Calculated properties

## w-ZnO:Mg with Mg at 66.7% of cation sites, stress-free, one quasi-random Mg32Zn16O48 cell
PBEsol results
remark: not checked against measurements
cell parameter a: 3.267 Å
lattice constant c: 5.124 Å

## wurtzite AlN with Mg on 8.33% of the cation sites and Ti on 8.33% of the cation sites, (0001) film at -3% biaxial strain, one quasi-random Al40Mg4Ti4N48 cell
r2SCAN+rVV10 results
mean basal-plane Born effective charge of Al (⊥ c): 2.57 e
mean Z*_zz of Al (z ∥ c): 2.71 e
mean basal-plane Born effective charge of Mg (⊥ c): 1.82 e
mean Z*_zz of Mg (z ∥ c): 2.07 e
mean basal-plane Born effective charge of Ti (⊥ c): 3.44 e
mean Z*_zz of Ti (z ∥ c): 3.76 e

## a-InGaZnO4 obtained at a quenching rate of 3 K ps⁻¹, O atom (bonded to 1 In, 1 Ga and 1 Zn at 1.80 to 2.16 Å), defect-free, quenched sample 2
LAK on r2SCAN geometries results
remark: such values missed their lab check; a learned potential made the glass
oxygen-17 quadrupolar coupling C_Q: 4.61 MHz

## tin at the coincidence-lattice interface between Cu(111) and the N-terminated (000-1) face of wurtzite-structure AlN, one solute atom per 0.72 nm², matched at 13:9 surface cells, rotated by 13.9°, AlN strained by -2.2% and -2.2%
RPBE results
remark: the same calculation in r2SCAN missed its lab check; an idealized interface, with no sites tried inside the AlN; the fracture surfaces are metastable; the conductor would break within itself first; includes a transfer of charge that parted faces wouldn't have
solute-induced change in the work of separation per solute atom in the Rice-Wang model, solute on the AlN side after fracture (negative = embrittling): -2.77 eV

## zinc-blende indium phosphide, substitutional Ir impurity at the In site, net spin 0 μB at charge +2 and 1 μB at charge +1
HSE06 results
(2+/+) double donor level above the valence band: 0.31 eV
(2+/+) double donor level below the conduction band: 1.04 eV

## lithium- and silicon-codoped wurtzite AlN, with 12.5% and 25% of cation sites occupied, respectively, stress-free, one quasi-random Al30Si12Li6N48 cell, single domain
LDA results
remark: not checked against measurements
elastic modulus C11: 358 GPa
elastic modulus C12: 124 GPa
elastic modulus C13: 104 GPa
elastic modulus C33: 336 GPa
elastic modulus C44: 109 GPa

## reaction MoCp(NO)* → Mo(Cp)* + NO* on Mo(321)
r2SCAN+rVV10//rev-vdW-DF2 results
remark: the same calculation in rev-vdW-DF2 missed its lab check; a lower path, on which other bonds change too, may exist
activation energy from the adsorbed reactant: 0.86 eV

## P21/c monoclinic HfO2 with cation-site Sc (3.12%) and anion-site F (1.56%), stress-free, one quasi-random Hf31ScO63F cell
HSE06 results
remark: not checked against measurements
ε_∞ (mean): 4.23

## N_O defect in a-In-Ga-O (In/Ga = 1/5), at an O site originally bonded to Ga at 1.84 Å, Ga at 1.90 Å, Ga at 1.98 Å, Fermi level at the conduction band minimum, against ½N2 and ½O2
HISS results
remark: a learned potential made the glass; not checked against measurements, and a related check on crystals missed; a single hole may be bound too weakly; one site in one model
ΔE_f (charge 0): 4.65 eV

## Si–N bond scission by NH4⁺/HF2⁻ in water for the Si(NH2)3-N(SiH3)2 cluster model of silicon nitride, 3 further explicit waters, etchant at 1 mol/L, its parts already together, associative path
ωB97M-V/C-PCM//B3LYP-D4 results
remark: this method missed its lab check
ΔG(separated reactants → reactant complex) at 25 °C: 22.5 kJ mol⁻¹
G(TS1) − G(separated reactants) for Si–F formation at 25 °C: 47.0 kJ mol⁻¹
free energy of intermediate 1 (adduct) at 25 °C with respect to the separated reactants: -9.2 kJ mol⁻¹
Gibbs energy ΔG at 25 °C of transition state 2 (2 hydrogen transfers) referenced to infinitely separated reactants: 24.7 kJ mol⁻¹
second-intermediate free energy referenced to the free reactants (adduct, 25 °C): -1.8 kJ mol⁻¹
Gibbs free energy of TS3 (Si-F bond formation) relative to the separated reactants at 25 °C: 4.3 kJ mol⁻¹

## amorphous SiO2 with one OH group to six Si (modelled as Si36O75H6), one Xe atom, at one cell's bottleneck, centred 1.1 Å from the nearest atom of the undisturbed glass, closest contact Xe to H 2.69 Å, at the transition state
r2SCAN+rVV10 results
remark: the glass is a bond-switching model
harmonic wavenumber ν̃ of the highest-frequency guest mode in a rigid glass matrix: 130 cm⁻¹
2nd highest harmonic frequency of the guest (host atoms fixed): 70 cm⁻¹

## CH3F on the (111) surface of copper
r2SCAN+rVV10//rev-vdW-DF2 results
remark: the same calculation in rev-vdW-DF2 missed its lab check
adsorption energy, with more negative values meaning stronger binding: -0.28 eV
formation energy referenced to gas-phase CH4, HF and H2: 0.93 eV